AsTeSe3 [P21/m, monoclinic] was studied in HSE06 + SOC, where its undoped carriers of each sign (300 K) equals 1.3e+21 per cm³, its undoped carriers of each sign (600 K) equals 1.3e+21 per cm³ and its undoped carriers of each sign (900 K) equals 1.4e+21 per cm³.
Within HSE06 + SOC, ScSb3S6 [P21/m, monoclinic] is found to have a undoped carriers of each sign (900 K) of 2.6e+16 per cm³.
Within HSE06 + SOC, SrZnBi2 [I4/mmm] is found to have a undoped carriers of each sign (300 K) of 1.1e+20 per cm³, a undoped carriers of each sign (600 K) of 2.1e+20 per cm³ and a undoped carriers of each sign (900 K) of 3.4e+20 per cm³.
Within r2SCAN + SOC, CaCuBi [P63/mmc, hexagonal] (remark: The undoped crystal's own electrons and holes change the coefficient by 10 μV/K or more up to 10²⁰ per cm³ at 300 K, up to 10²⁰ at 600 K and up to 10²⁰ at 900 K, and the second set's often at heavier doping and lower temperature too. Those values, of which some even have their sign reversed, hang on the overlap, and on giving electrons and holes the same relaxation time. r2SCAN can close a real gap) is found to have a undoped carriers of each sign (300 K) of 9.7e+19 per cm³, a undoped carriers of each sign (600 K) of 1.2e+20 per cm³ and a undoped carriers of each sign (900 K) of 1.6e+20 per cm³.